{"compound": "RuAl", "space_group": "Pm-3m", "system": "pair of substitutional titanium (replacing aluminum) and interstitial hydrogen atoms, CsCl-type structure, 108-site supercell, separation 1.90 Å, 2 shared host neighbours, H with 2 Ru and 1 Al neighbours", "method": "RPBE on rescaled r²SCAN geometries", "remark": "not checked against measurements", "pair binding energy (positive when binding is favorable) [eV]": 0.143}
{"compound": "thermal atomic layer deposition of MoSi2 from MoBr4 followed by SiH4 on the Mo/Si-terminated (110) surface of tetragonal MoSi2", "system": "doses: 10 Pa for 2 s then 100 Pa for 10 s, with 5 s purges", "method": "a mean-field microkinetic model on r²SCAN+rVV10//rev-vdW-DF2 (worse than guessing on published processes)", "remark": "this model missed its lab check; growth from the precursor alone may be false; no growth of MoSi2; that may be false, as this functional puts deposition too far uphill; the outcome rests on a by-product's vapour pressure, which is very unsure", "net GPC (Mo, 400 °C) [atoms/nm²]": 0.00, "net GPC (Si, 400 °C) [atoms/nm²]": 0.00}
{"compound": "hydroxylated wurtzite ZnO (10-10) with terminal OH, bridging OH and H2O densities of 3.0, 3.0 and 3.0 nm⁻² respectively", "system": "reaction O-H* + SiCl4 → O-SiCl3* + HCl (first ligand exchange), in-plane supercell area 1.34 nm²", "method": "r²SCAN+rVV10", "remark": "this method missed its lab check on barriers; a barrierless path may exist; a higher saddle may lie on the way; a lower path may exist; a surface atom is also pulled from its site; the path ends above the lowest product, and the step's own rise may be far lower; the saddle covers only part of the step", "effective energy barrier including the desorption step (largest climb from any state to any later state) [eV]": 1.92}
{"compound": "conversion of [Ag(C3H4N2)(OH)] to [Ag(C3H3N2)2]⁻ in water by uptake of one C3H3N2⁻ anion and loss of H2O", "system": "ligand, in any protonation state: imidazole", "method": "ωB97M-V/SMD//B3LYP-D4 with 12 explicit outer waters plus a DLPNO-CCSD(T) correction found without them", "remark": "the same calculation in ωB97M-V/SMD missed its lab check; the method's mean absolute error on like measurements is 2.3 log units", "decadic logarithm of the complexation constant at 25 °C": 6.0}
{"compound": "amorphous SiO2 slab bearing 4.1 OH per square nanometer of surface", "system": "band of the bend of OH bonded to Si (mixed with the bend of OH bonded to Ru and Si; Si-O stretch of OH bonded to Si; the higher in wavenumber of 2 such; one mode per cell) at the reacting site before the step O-H* + O-Ru(C5H5)* → (O)2Ru* + CpH (earlier: RuCp2 binds at O-H and loses Cp as CpH), 1.5 nm² per periodic cell", "method": "PBEsol", "remark": "not checked against measurements; one small patch, and a learned potential made the glass", "out-of-plane IR intensity per cell [km/mol]": 3.5}
{"compound": "indium zinc oxide (amorphous, 5 In per 1 Zn)", "system": "O atom (bonded to 4 In; 3.52 Å from the defect) at an O vacancy holding one H (charge -1; as H on metal; the missing O was bonded to 3 In; nearest metals In at 1.7 Å, In at 1.9 Å, In at 2.3 Å, Zn at 3.0 Å and In at 3.8 Å)", "method": "HSE06 on r²SCAN geometries", "remark": "such values missed their lab check; a learned potential made the glass; it may ionize in a larger cell; metals trap two of the electrons, and in HSE06 such forms are almost never as stable as charge +1", "¹⁷O quadrupole coupling C_Q (eQV_zz/h) [MHz]": -2.11}
{"compound": "AlN", "system": "Ca_Al-Y_Al pair, charge +1, spin 1, about Cs symmetry, nucleus: Y with 5 N at 2.13 to 2.96 Å, part of the defect, 4.67 Å from the atom with the most spin", "method": "DD-PBE0 on HSE06 geometries", "remark": "the isotropic part lacks core polarization", "isotropic HFCC of ⁸⁹Y [MHz]": 0.11, "anisotropic ⁸⁹Y hyperfine parameter b (A∥ = a + 2b) [MHz]": -0.06}
{"compound": "amorphous In-Ga oxide (In:Ga = 1:5)", "system": "In atom (with a share of the trapped electrons; neighbours O at 2.14, 2.17, 2.21 and 2.22 Å; nearest metal Ga at 2.75 Å; 3.59 Å from the defect) at an O vacancy holding one H (charge -1; as H on metal; the missing O was bonded to 1 In and 2 Ga; nearest metals In at 1.9 Å, Ga at 2.0 Å, Ga at 2.8 Å, Ga at 3.5 Å and Ga at 3.6 Å)", "method": "r²SCAN ΔSCF", "remark": "not checked against measurements; a learned potential made the glass; it may ionize in a larger cell; metals trap two of the electrons, and in HSE06 such forms are almost never as stable as charge +1; without the cell's charged background, about 0.2 eV higher per unit of positive charge", "In 3d BE shift vs. mean In BE of the defect-free film [eV]": -1.06}
{"compound": "gallium zinc oxide (amorphous, 1 Ga per 1 Zn)", "system": "O atom (bonded to 1 Ga and 3 Zn; 2.89 Å from the defect) at interstitial H (charge -1; as H on metal; nearest metals Zn at 1.6 Å, Zn at 2.0 Å, Zn at 3.2 Å, Ga at 3.2 Å and Zn at 3.5 Å)", "method": "LAK on r²SCAN geometries", "remark": "such values missed their lab check; a learned potential made the glass; usually not the lowest form at this charge; the sign means little, as η is near 1", "¹⁷O quadrupole coupling C_Q (eQV_zz/h) [MHz]": -2.31}
{"compound": "Co", "space_group": "Fm-3m", "system": "adsorbed N* on the (111) facet, N* on the fcc site in the middle of the terrace (CN = 3 to terrace Co), one adsorbate per 7.3 Å step length, non-reconstructed (332) vicinal slab, 11.3 Å terraces, close-packed B-step with a triangular microfacet", "method": "PBEsol", "atomic magnetic moment of nitrogen [μ_B]": 0.1}
{"compound": "the reaction Si3H8* → SiH3SiH2SiH2* + H* on Si-terminated NiSi2(111) precovered with 7.8 CO per nm²", "system": "1.15 nm² cell", "method": "harmonic transition-state theory on RPBE//rev-vdW-DF2", "remark": "the surface itself rearranges; the layer rearranges into a lower form than its reference; an adsorbed state may be short-lived; the layer has a lower arrangement that the search missed; counts from the reactant's rearranged layer; the top may be too high, as its layer is in a higher form than the reactant's; the layer is metastable; the reactant is unbound in this method, so this means little", "base-10 logarithm of the forward reaction rate constant in s⁻¹ at 200 °C": -1.4, "base-10 logarithm of the forward reaction rate constant in s⁻¹ at 300 °C": 0.8, "base-10 logarithm of the forward reaction rate constant in s⁻¹ at 400 °C": 2.4}
{"compound": "beta-Ga2O3 (010) (clean surface)", "system": "Cl atom (bonded to 2 Ga of the surface) of reacted TaCl5 (split into Cl4Ta (on Ga and O) and Cl (on Ga)), surface concentration Γ = 0.73 nm⁻²", "method": "r²SCAN ΔSCF on r²SCAN+rVV10 geometries", "remark": "its lab check passed, but had no case like this; the surface is metastable, as it has a lower form; other products may be lower", "binding energy Eb of the chlorine 2p3/2 level with respect to the vacuum level of the surface without adsorbates (calibrated to one measured line) [eV]": 205.52}
{"compound": "the reaction CH3CH2OH* → CH3CH2O* + H* on Ru(0001) precovered with 4.9 C2H5 per nm²", "system": "1.02 nm² cell", "method": "r²SCAN+rVV10//rev-vdW-DF2", "remark": "not checked against measurements; the layer has a lower arrangement that the search missed; the search may have missed a lower arrangement of the layer", "reaction energy at infinite separation of the adsorbed species [eV]": -0.54}
{"compound": "amorphous SiO2 on amorphous InGaZnO4 (model 2)", "system": "O vacancy with added 2 Cl (charge 0; 1.9 Å into the amorphous InGaZnO4 from the interface; nearest its centre are Cl at 1.4 Å, Zn at 1.7 Å and Zn at 2.1 Å) in a stack", "method": "PBEsol on HSE06 geometries", "remark": "atoms' shifts narrowly missed their lab check; one small model of the interface; includes a wider rearrangement of the stack", "defect-induced initial-state Zn 2p core-level shift for one atom 4.1 Å from the defect center [eV]": -0.02, "defect-induced initial-state O 1s core-level shift for one atom 4.2 Å from the defect center [eV]": 0.07, "defect-induced initial-state O 1s core-level shift for one atom 4.4 Å from the defect center [eV]": -0.52, "defect-induced initial-state Ga 2p core-level shift for one atom 4.8 Å from the defect center [eV]": -0.19, "defect-induced initial-state Zn 2p core-level shift for one atom 5.0 Å from the defect center [eV]": 0.35, "defect-induced initial-state O 1s core-level shift for one atom 5.2 Å from the defect center [eV]": 0.08}
{"compound": "rutile GeO2", "space_group": "P42/mnm", "system": "Os_Ge defect, charge 0, spin 1, about D2h symmetry, nucleus: O with 3 Ge at 1.86 to 1.93 Å, 3.47 Å from the atom with the most spin, mean of 4 alike", "method": "r²SCAN on HSE06 geometries", "remark": "in a test radical the isotropic part was over 25% off the all-electron value", "¹⁷O Fermi contact term [MHz]": -1.68, "axial component of the ¹⁷O hyperfine tensor, (A∥ − A_iso)/2 [MHz]": -0.29}
{"compound": "interstitial Si near the interface of HfO2/SiO2 on Si(001)", "system": "1.7 Å into the amorphous SiO2 from interface 2, the first interface of SiO2 with HfO2, bonded to 2 O at charge +2, bonded to 3 O + 1 Si at charge 0", "method": "HSE06", "remark": "one site in one model; one charge is only metastable; includes a wider rearrangement of the stack; not converged with the cell's size; this method missed its lab check; includes rebonding", "1D configuration coordinate offset ΔQ, charge states +2/+1 [amu^½ Å]": 6.2}